Computed values

hybrid DFT (HSE06) gives a NbNi2(10-10) slab [P63/mmc, #194] (12.3 Å thick) a near-Fermi-level density of states (DOS, window half-width ≈ 0.2 eV) of 0.747 states/eV per atom.
WC gives a SrCaNi3(11-20) slab [P3m1, #156] (6.0 Å thick) a near-Fermi-level density of states (DOS, window half-width ≈ 0.2 eV) of 1.141 states/eV per atom, a spin polarisation in the vicinity of the Fermi level of -29.94 % and a maximum site-projected spin moment of 0.413 μB.
hybrid DFT (HSE06) gives the (110) surface of NbNi2Al [P4/mmm] (13.7 Å film) a near-Fermi-level density of states (DOS, window half-width ≈ 0.2 eV) of 0.415 states/eV per atom.
r2SCAN+SOC predicts that Mg3Ru [I4/mmm, #139] has a near-Fermi-level density of states (DOS, window half-width ≈ 0.2 eV) of 0.657 states/eV per atom.
DFT (PBEsol) gives the (111) surface of CoPt3 [Pm-3m] (11.1 Å film) a near-Fermi-level density of states (DOS, window half-width ≈ 0.2 eV) of 1.456 states/eV per atom, a spin polarisation in the vicinity of the Fermi level of -40.35 % and a maximum site-projected spin moment of 2.047 μB.
DFT (LDA) predicts that a ruthenium dinitride(001) slab [Pnnm, #58] (6.7 Å thick) has a near-Fermi-level density of states (DOS, window half-width ≈ 0.2 eV) of 0.495 states/eV per atom.
SOGGA predicts that a (110) film of VIr8 (about 11 Å thick ({100} on the underlying cubic axes), with Cu for the outermost Ir) (remark: doubtful) has a near-Fermi-level density of states (DOS, window half-width ≈ 0.2 eV) of 0.848 states/eV per atom.
r2SCAN+rVV10 predicts that V2FePt6 [P-62m, #189] (remark: not the ground state) has a near-Fermi-level density of states (DOS, window half-width ≈ 0.2 eV) of 0.674 states/eV per atom, a spin polarisation in the vicinity of the Fermi level of -6.70 % and a maximum site-projected spin moment of 3.292 μB.
DFT (PBEsol) predicts that a CaNiAgGe(101) slab [P4/nmm, #129] (11.0 Å thick) has a near-Fermi-level density of states (DOS, window half-width ≈ 0.2 eV) of 0.414 states/eV per atom.
r2SCAN+D3(BJ)-ATM+SOC predicts that Ag9Cu [P4/m, #83] has a near-Fermi-level density of states (DOS, window half-width ≈ 0.2 eV) of 0.261 states/eV per atom.
HISS predicts that a HfNb4N5(100) slab [I4/m, #87] (7.0 Å thick) has a near-Fermi-level density of states (DOS, window half-width ≈ 0.2 eV) of 0.289 states/eV per atom.
DFT (PBEsol) predicts that a thin (110)-oriented layer of La5CS4 (≈13-Å-thick layer, film plane {210} in the underlying cubic frame, outermost La exchanged for Y) has a near-Fermi-level density of states (DOS, window half-width ≈ 0.2 eV) of 0.433 states/eV per atom.
DFT (r2SCAN) gives scandium monosulfide [P63/mmc, #194] a near-Fermi-level density of states (DOS, window half-width ≈ 0.2 eV) of 0.539 states/eV per atom and a mean Fermi speed of 4.325 10⁵ m/s.
DFT (PBEsol) gives the (001) surface of MoPd2 [Cmcm] (11.1 Å film) a near-Fermi-level density of states (DOS, window half-width ≈ 0.2 eV) of 0.805 states/eV per atom.
DFT (r2SCAN) gives a MgYSc2Zn4(10-10) slab [R-3m, #166] (6.8 Å thick) a near-Fermi-level density of states (DOS, window half-width ≈ 0.2 eV) of 0.784 states/eV per atom.
DFT (PBEsol) gives PtTe [P63/mmc, #194] a near-Fermi-level density of states (DOS, window half-width ≈ 0.2 eV) of 0.563 states/eV per atom.